Calculated properties

When C on O's site with added H near the interface of amorphous SiO2 on amorphous InGaZnO4 (model 2) (3.7 Å into the amorphous InGaZnO4 from interface 1) is calculated with DFT-HSE06 (remark: one site in one model; a metastable level; the glass itself may hold the carrier; includes a wider rearrangement of the stack; this method missed its lab check), the thermodynamic charge-state transition energy (+2/+1) measured from the valence band top of amorphous InGaZnO4 is 2.07 eV and the thermodynamic charge-state transition energy (0/-1) measured from the valence band top of amorphous InGaZnO4 is 1.74 eV.